## TaNbRu2 in P4/mmm, tetragonal, +1.6% biaxial strain in the (001) plane
PET-OMat-S (machine-learned potential) results
strain energy: 7.504 meV atom⁻¹
average in-plane stress (tensile positive): 4.582 GPa